First-principles data

one Re atom on free-standing graphene with a Stone-Wales defect was studied in rev-vdW-DF2 on r2SCAN+rVV10 geometries (remark: the same calculation in r2SCAN+rVV10 missed its lab check), where its energy relative to an adatom on the pristine sheet (at its deepest site) equals -2.96 eV and its energy relative to an adatom on the pristine sheet (at the transition state for passing through) equals 0.12 eV.